hydroxylated monoclinic HfO2(-111), with 2.3 terminal OH and 2.3 bridging OH per nm², band of the rock of CH3 bonded to Si (mixed with the bend of OH bonded to two Hf; antisymmetric Si-C stretch of CH3 bonded to Si; the 2nd highest in wavenumber of 3 such; 2 modes per cell) at the reacting site after the step O-H* + SiMe3Cl → O-SiMe3* + HCl, 1.3 nm² cell | r²SCAN+rVV10 (remark: the product may have lower forms) | relative weight of the specified vibration in the band: 53 %
gaseous SiCl3(OCH2CF3)⁻, doublet, anion of: trichloro(2,2,2-trifluoroethoxy)silane | ωB97X-D3(BJ) | highest chlorine atomic spin population (Hirshfeld): 0.19 | Hirshfeld spin population on the 2,2,2-trifluoroethoxo ligand: 0.03